DFT results

Formula & System & Functional & Remark & Result \\
\hline
amorphous multicomponent oxide with In, Ga and Zn cations in a mole ratio of 10:1:1 & In atom (bonded to 6 O at 2.11 to 2.41 Å), sample 4, generated by quenching, no defect introduced & HSE06 on r²SCAN geometries & such values missed their lab check, which had only other elements; a learned potential made the glass & C_Q(¹¹⁵In) 226 MHz \\
ZnO (P63mc) with Br on 6.25% of the O sites (2.6×10²¹ cm⁻³) & periodic array of neutral dopants, at the undoped r2SCAN lattice, no spin-orbit coupling & DFT-r2SCAN & not checked against measurements & zone-folding-corrected Fermi velocity ratio v_F(doped)/v_F(undoped band) 0.99; Bloch spectral weight of the unfolded band at the Fermi level E_F 85 %; Br-projected weight of the band at E_F 2.0 %; projected weight of the undoped band on the atom to be replaced, at the Fermi surface 3.7 % \\
gaseous C2F5I & name: pentafluoroiodoethane & PBE0-D3(BJ)//ωB97X-D3(BJ) & - & vertical ionization energy 10.37 eV; adiabatic ionisation potential (AIP) 10.07 eV \\
In-Zn-O in the amorphous phase (In:Zn at. ratio 2:1) & In atom (bonded to 5 O; 3.51 Å from the defect) at an O vacancy holding two H (charge +2; as one H on metal and a hydroxyl; the missing O was bonded to 4 In; nearest metals In at 2.1 Å, In at 2.2 Å, In at 2.7 Å, In at 3.1 Å and In at 3.5 Å) & DFT-r2SCAN & not checked against measurements; a learned potential made the glass; without the cell's charged background, about 0.2 eV higher per unit of positive charge; with the core hole its sign may differ & initial-state In 1s binding energy relative to the average for indium in the defect-free film 0.35 eV; ΔE_B(In 1s, initial state) with respect to the same site in the defect-free cell 0.23 eV \\